Calculated properties

We ran r2SCAN on LaMo2Ge2C (space group P4/mmm) and found that its real part of the dielectric function at 633 nm is 3.5 and its imaginary part of the dielectric constant at a wavelength of 633 nm is 22.
When YbOsO3 (space group Cmcm) is calculated with r2SCAN, the real part of the dielectric function at 633 nm is 4.3 and the imaginary part of the dielectric constant at a wavelength of 633 nm is 3.9.
We ran r2SCAN+U on PrMn7O12 (space group C2/m) and found that its real part of the dielectric function at 633 nm is 1.4 and its imaginary part of the dielectric constant at a wavelength of 633 nm is 2.0.
We ran r2SCAN on Sc4IrAl3 (space group Pmmm) and found that its real part of the dielectric function at 633 nm is 4.3 and its imaginary part of the dielectric constant at a wavelength of 633 nm is 27.
When MgPt6In (space group P4/mmm) is calculated with r2SCAN, the real part of the dielectric function at 633 nm is 4.0 and the imaginary part of the dielectric constant at a wavelength of 633 nm is 31.
We ran r2SCAN on CaNi2Si (space group P63/mmc) and found that its real part of the dielectric function at 633 nm is -2.5 and its imaginary part of the dielectric constant at a wavelength of 633 nm is 9.8.
We ran r2SCAN on SrMg8Pd4 (space group I4/mmm) and found that its real part of the dielectric function at 633 nm is -14 and its imaginary part of the dielectric constant at a wavelength of 633 nm is 10.
We ran r2SCAN+U on CaCu3Co4O12 (space group Im-3) and found that its real part of the dielectric function at 633 nm is 12 and its imaginary part of the dielectric constant at a wavelength of 633 nm is 5.0.
We ran r2SCAN on ZrMn2BC (space group Cmcm) and found that its real part of the dielectric function at 633 nm is 3.0 and its imaginary part of the dielectric constant at a wavelength of 633 nm is 25.
We ran r2SCAN on SrLaGe4 (space group I-4m2) and found that its real part of the dielectric function at 633 nm is -0.16 and its imaginary part of the dielectric constant at a wavelength of 633 nm is 17.
When Mg2In3Sn (space group Fmmm) is calculated with r2SCAN, the real part of the dielectric function at 633 nm is -34 and the imaginary part of the dielectric constant at a wavelength of 633 nm is 16.
We ran r2SCAN on YbRh2SiP (space group I4mm) and found that its real part of the dielectric function at 633 nm is -3.1 and its imaginary part of the dielectric constant at a wavelength of 633 nm is 17.
We ran r2SCAN on SrPd12 (space group I4/mmm) and found that its real part of the dielectric function at 633 nm is -7.9 and its imaginary part of the dielectric constant at a wavelength of 633 nm is 19.
When La3Pt7Cu2 (space group R-3m) is calculated with r2SCAN, the real part of the dielectric function at 633 nm is -1.7 and the imaginary part of the dielectric constant at a wavelength of 633 nm is 21.
When NaZn13-type BaCu13 is calculated with r2SCAN, the real part of the dielectric function at 633 nm is -9.6 and the imaginary part of the dielectric constant at a wavelength of 633 nm is 14.
We ran r2SCAN on SrAgZn2In (space group Imm2) and found that its real part of the dielectric function at 633 nm is -15 and its imaginary part of the dielectric constant at a wavelength of 633 nm is 14.
We ran r2SCAN on NiRh2 (space group P4/nmm) and found that its real part of the dielectric function at 633 nm is -30 and its imaginary part of the dielectric constant at a wavelength of 633 nm is 29.
When La6GeSe2S3 (space group C2/m) is calculated with r2SCAN+rVV10, the real part of the dielectric function at 633 nm is 0.73 and the imaginary part of the dielectric constant at a wavelength of 633 nm is 5.6.
When ScMgRh4 (space group F-43m) is calculated with r2SCAN, the real part of the dielectric function at 633 nm is -18 and the imaginary part of the dielectric constant at a wavelength of 633 nm is 32.
When Yb2MgSi2 (space group P4/mbm) is calculated with r2SCAN, the real part of the dielectric function at 633 nm is 5.4 and the imaginary part of the dielectric constant at a wavelength of 633 nm is 12.
When Hf4PTe5 (space group C2/m) is calculated with r2SCAN+rVV10, the real part of the dielectric function at 633 nm is 7.5 and the imaginary part of the dielectric constant at a wavelength of 633 nm is 19.
When Ni7AsP2 (space group I4/mmm) is calculated with r2SCAN, the real part of the dielectric function at 633 nm is -3.9 and the imaginary part of the dielectric constant at a wavelength of 633 nm is 17.
When Mg7Ag2Au2 (space group Imm2) is calculated with r2SCAN, the real part of the dielectric function at 633 nm is -13 and the imaginary part of the dielectric constant at a wavelength of 633 nm is 15.
We ran r2SCAN on Rh7Pd (space group Fm-3m) and found that its real part of the dielectric function at 633 nm is -38 and its imaginary part of the dielectric constant at a wavelength of 633 nm is 29.
We ran r2SCAN on ScMg4Rh5 (space group P4/mmm) and found that its real part of the dielectric function at 633 nm is -4.9 and its imaginary part of the dielectric constant at a wavelength of 633 nm is 13.
We ran r2SCAN on ordered YMg0.5Zn1.5Au2 (space group P-4m2) and found that its real part of the dielectric function at 633 nm is -12 and its imaginary part of the dielectric constant at a wavelength of 633 nm is 8.1.
We ran r2SCAN+rVV10 on USbTe (space group P4/nmm) and found that its real part of the dielectric function at 633 nm is 5.7 and its imaginary part of the dielectric constant at a wavelength of 633 nm is 5.5.
When Zr2PS (space group R3m) is calculated with r2SCAN, the real part of the dielectric function at 633 nm is -6.7 and the imaginary part of the dielectric constant at a wavelength of 633 nm is 20.
We ran r2SCAN on Ca2Rh2Zn (space group Immm) and found that its real part of the dielectric function at 633 nm is -0.49 and its imaginary part of the dielectric constant at a wavelength of 633 nm is 14.
We ran r2SCAN on Ti2CuGa2 (space group P4/mbm) and found that its real part of the dielectric function at 633 nm is 2.5 and its imaginary part of the dielectric constant at a wavelength of 633 nm is 24.
We ran r2SCAN on Y6Ni2Ga (space group Immm) and found that its real part of the dielectric function at 633 nm is -4.5 and its imaginary part of the dielectric constant at a wavelength of 633 nm is 19.
When Ca2Pd4ZnSb3 (space group P-4m2) is calculated with r2SCAN, the real part of the dielectric function at 633 nm is -6.6 and the imaginary part of the dielectric constant at a wavelength of 633 nm is 9.8.